DFT results

Formula; Space group; Case; Functional; Remark; Electron affinity [eV]
BiSbSe3; #31; freestanding sheet, 3 layers; rVV10; doubtful; 4.47
TlNiGaF6; #149; (11-20) slab, 10.4 Å film; SOGGA; -; 5.15
Bi4Sb2Se4Te5; #8; freestanding sheet, 1 layer; r²SCAN+D3(BJ); doubtful; 4.51
ordered Cd0.25Zn0.75O; #121; (100) slab, 7.0 Å film; HSE; -; 5.60
Co2P2O7; #12; (110) slab, 5.0 Å film; HSE; -; 3.56
Ag2CdI4; #121; (101) slab, 11.3 Å film; HISS; -; 3.41
AcHO2; #11; (100) slab, 4.3 Å film; GGA-PBEsol; -; 1.53
In4Se3S; -; Ga substituting for In (site 1 of 4) in a sheet, 25% Ga; HSEsol+SOC; -; 4.22
CdHg2Zn2Se5; Imm2; (010) surface, 8.3 Å film; GGA-PBEsol; -; 4.51
ordered AlAs0.25Sb0.75; #156; (11-20) slab, 6.4 Å film; EV93; -; 4.07
PbSn4S5; #79; (100) slab, 9.1 Å film; r²SCAN; -; 3.37
Cs2PoAt6; #225; (111) slab, 13.8 Å film; HSE; -; 4.11
MgBeSn2As4; #82; (100) slab, 5.8 Å film; HISS; -; 4.06
BaPtTeO6; #149; (11-20) slab, 7.9 Å film; optPBE-vdW; doubtful: the cells may differ in a second way, such as a distortion that only some of them made, so their differences needn't come from the stated change; 5.11
MoSSe; #160; freestanding sheet, 2 layers; HSE06+D3; doubtful; 3.51
Lu2Te3; Fddd; (001) surface, 6.3 Å film; r²SCAN; -; 3.59
HgSe; #31; (100) slab, 3.9 Å film; HSE; -; 3.80
YInI6; #5; freestanding sheet, 2 layers; rVV10; -; 5.03
Lu2S2Te; Immm; (010) surface, 7.8 Å film; LDA; -; 3.89
ordered GaP0.6As0.4; #8; (010) slab, 5.9 Å film; r²SCAN+D3(BJ)-ATM; -; 4.86
CaAl2Si2-type BaMg2As2; -; (11-20) slab, 11.2 Å film; r²SCAN+rVV10; -; 2.73
CrSnO4; #119; (100) slab, 7.6 Å film; HISS; doubtful: this k-mesh is coarse for a metal; 4.73
AgAlTe2; Pmn21; (010) surface, 8.8 Å film; GGA-PBEsol; -; 4.12
AgPb2ClBr4; #12; (100) slab, 5.9 Å film; PBEsol+D3(BJ); -; 3.79
InBiS; #12; freestanding sheet, 5 layers; optB88-vdW; -; 4.27
SrAuBi; F-43m; (110) surface, 5.0 Å film; GGA-PBEsol; -; 2.71
ScSeCl; #59; freestanding sheet, 1 layer; LDA; -; 4.68
alpha-CuAlBr4; #112; (101) slab, 5.0 Å film; PBEsol+D3(BJ); -; 2.78
Rb2MgCl2Br2; #139; (001) slab, 8.4 Å film; optPBE-vdW; -; 2.06
Cd3HgSeTe3; Cm; (010) surface, 9.1 Å film; HSE; -; 3.95
MgPb2S3; #164; (11-20) slab, 12.0 Å film; HISS; doubtful: the cells may differ in a second way, such as a distortion that only some of them made, so their differences needn't come from the stated change; 3.19
Ga2Al3As3Sb2; #119; (100) slab, 8.3 Å film; LDA; -; 4.14